{"compound": "amorphous Ga-Zn oxide (Ga:Zn = 1:1)", "system": "O atom (bonded to 3 Ga at 1.83 to 2.00 Å), defect-free, quenched sample 2", "method": "r²SCAN", "remark": "such values missed their lab check; a learned potential made the glass", "quadrupole coupling C_Q of ¹⁷O [MHz]": -2.61, "field-gradient asymmetry η": 0.62}
{"compound": "NiSi", "space_group": "Pnma", "system": "neutral Si vacancy", "method": "PBEsol on r²SCAN geometries", "remark": "not checked against measurements", "formation energy (against bulk Si) [eV]": 2.08}